DFT results

Ti4ZnSn (C2/m) by r2SCAN meta-GGA -> elastic constant (C46) 5.5 GPa
orthorhombic Y3CBi (#65) by r2SCAN meta-GGA -> elastic constant (C11) 134 GPa, elastic constant (C12) 30.5 GPa, elastic constant (C13) 31.8 GPa, elastic constant (C22) 155 GPa, elastic constant (C23) 28.2 GPa, elastic constant (C33) 169 GPa
tetragonal TiTaMn2 (#123) by r2SCAN meta-GGA -> elastic constant (C11) 304 GPa, elastic constant (C12) 179 GPa, elastic constant (C13) 116 GPa, elastic constant (C33) 382 GPa, elastic constant (C44) 62.1 GPa, elastic constant (C66) 128 GPa
monoclinic ordered Sr0.25Ca0.75MnO3 (#6) by r²SCAN+U -> elastic constant (C46) 0.1 GPa
BaBi6O4(PO4)4 (P-1) by r2SCAN meta-GGA -> elastic constant (C11) 134 GPa, elastic constant (C12) 23.9 GPa, elastic constant (C13) 47.0 GPa, elastic constant (C22) 113 GPa, elastic constant (C23) 44.2 GPa, elastic constant (C33) 99.9 GPa
orthorhombic SrZn (#63) by r2SCAN meta-GGA -> elastic constant (C11) 32.7 GPa, elastic constant (C12) 21.8 GPa, elastic constant (C13) 25.5 GPa, elastic constant (C22) 29.3 GPa, elastic constant (C33) 44.6 GPa, elastic constant (C44) 11.9 GPa
TlAs4O6Br (P6/mmm) by r²SCAN+rVV10 -> elastic constant (C11) 164 GPa, elastic constant (C12) 64.6 GPa, elastic constant (C13) 15.2 GPa, elastic constant (C33) 39.3 GPa, elastic constant (C44) 9.6 GPa
orthorhombic Ca2NiPtSn4 (#38) by r2SCAN meta-GGA -> elastic constant (C44) 29.0 GPa, elastic constant (C55) 19.5 GPa, elastic constant (C66) 57.0 GPa